Task: estimate the GGA-PBEsol result for tetragonal HfTiRhCu₃ (P4mm) (in the HfTiRhAu₃ lattice).
Answer: 589 nm reflectivity 51.26 %, n at 589 nm 3.359, extinction coefficient at 589 nm 2.927, n at 193 nm 0.990 and extinction coefficient at 193 nm 2.038

Task: estimate the r²SCAN result for Sr2CuN2O8 (C2/m).
Answer: 589 nm reflectivity 12.34 %, n at 589 nm 2.070, extinction coefficient at 589 nm 0.142, n at 193 nm 1.957 and extinction coefficient at 193 nm 0.349

Q: What does r²SCAN give for orthorhombic ZrV₂C (Cmcm)?
A: The 589 nm reflectivity is 49.59 %, the n at 589 nm is 3.874, the extinction coefficient at 589 nm is 2.643, the n at 193 nm is 1.803 and the extinction coefficient at 193 nm is 2.746.

Task: estimate the rev-vdW-DF2 result for monoclinic HfTa₂Pt₂S₁₀ (C2/m).
Answer: 589 nm reflectivity 35.61 %, n at 589 nm 3.077, extinction coefficient at 589 nm 1.579, n at 193 nm 2.242 and extinction coefficient at 193 nm 1.518

Q: What does GGA-PBEsol give for hexagonal Zr₃In (P6₃/mmc)?
A: The 589 nm reflectivity is 55.19 %, the n at 589 nm is 3.150, the extinction coefficient at 589 nm is 3.301, the n at 193 nm is 1.736 and the extinction coefficient at 193 nm is 2.300.

Q: What does evGW0@r2SCAN give for AgInOS (P21/c) (on the lattice of AgGaOS)?
A: The 589 nm reflectivity is 22.47 %, the n at 589 nm is 2.788, the extinction coefficient at 589 nm is 0.186, the n at 193 nm is 2.120 and the extinction coefficient at 193 nm is 1.660.

Q: What does HSE06+BSE give for tetragonal Ca₃In₂O₆ (I4/mmm)?
A: The 589 nm reflectivity is 12.90 % and the n at 589 nm is 2.121.

Task: estimate the AM05 result for AgAu (Pmma).
Answer: 589 nm reflectivity 74.45 %, n at 589 nm 0.805, extinction coefficient at 589 nm 3.057, n at 193 nm 1.331 and extinction coefficient at 193 nm 1.196

Q: What does BEEF-vdW give for monoclinic NbPt (P2/m) (in the NbRh lattice)?
A: The 589 nm reflectivity is 60.57 %, the n at 589 nm is 3.380, the extinction coefficient at 589 nm is 3.887, the n at 193 nm is 1.581 and the extinction coefficient at 193 nm is 2.555.

Q: What does HSE06+BSE give for orthorhombic Rb₂Ag₂HfSe₄ (C222)?
A: The 589 nm reflectivity is 18.78 % and the n at 589 nm is 2.530.

Q: What does BEEF-vdW give for orthorhombic V₅Ir (Cmmm)?
A: The 589 nm reflectivity is 59.69 %, the n at 589 nm is 3.487, the extinction coefficient at 589 nm is 3.803, the n at 193 nm is 1.060 and the extinction coefficient at 193 nm is 2.533.

Q: What does r²SCAN give for TiTa4W5 (P4/mmm)?
A: The 589 nm reflectivity is 47.93 % and the n at 193 nm is 1.515.

Task: estimate the GGA-PBEsol result for Na2N2F (C2/m).
Answer: 589 nm reflectivity 32.18 %, n at 589 nm 0.424, extinction coefficient at 589 nm 0.688, n at 193 nm 1.760 and extinction coefficient at 193 nm 0.213

Q: What does r²SCAN give for monoclinic Co₂Pt (Cm)?
A: The 589 nm reflectivity is 69.51 %, the n at 589 nm is 3.196, the extinction coefficient at 589 nm is 4.932, the n at 193 nm is 1.084 and the extinction coefficient at 193 nm is 1.750.

Q: What does LAK give for orthorhombic W₄IrPtNi₂Al₈ (Fmm2)?
A: The 589 nm reflectivity is 55.11 %, the n at 589 nm is 3.016, the n at 193 nm is 2.000 and the extinction coefficient at 193 nm is 2.108.

Task: estimate the MS1 result for tetragonal HfRhIn₅ (P4/mmm).
Answer: 589 nm reflectivity 53.98 %, n at 589 nm 3.256, extinction coefficient at 589 nm 3.192, n at 193 nm 0.982 and extinction coefficient at 193 nm 2.472